formula, symmetry, case, functional, remark, result
NiAs-type IrSb, -, "Cu atom occupying an Ir lattice site, 1 in 24", optB86b-vdW, doubtful: it includes the strain energy of another functional's geometry, energy of substitution 0.1 eV
Cl2Cs2F4Ti, #12, -, DFT-PBEsol, -, closest atom–atom distance 1.855 Å
Bi2Sb2Se3Te3, #12, "neutral antisite Te on the Bi sublattice, 30-atom cell, from the pure elements", MACE-MPA-0+D3(BJ) (machine-learned potential), -, ΔEf 1.3 eV
Ag12In3Sn, #69, "neutral vacancy on the Ag sublattice (next to 8 Ag and 4 In), 32-atom cell", DFT-PBEsol, -, "near-Fermi-level density of states (DOS, window half-width ≈ 0.4 eV) 0.328 states/eV per atom"
Tl2CrFeF6, I4/mmm, -, DFT-r2SCAN, -, maximum atom-resolved spin moment 3.744 μB
potassium trifluoromanganate, -, "(100) film, about 9 Å thick, with Br for the outermost F", DFT-PBEsol, -, ⟨dNN⟩ 2.244 Å; distance between the outermost atomic planes 9.665 Å; nearest-neighbor distance between a substituted site and the rest of the film 2.419 Å
NiAg7Al8, Pm-3m, -, PET-OMat-S (machine-learned potential), -, V/N 16 Å³/atom
Cr3V4, #8, -, r2SCAN+rVV10, -, "near-Fermi-level density of states (DOS, window half-width ≈ 0.2 eV) 0.972 states/eV per atom"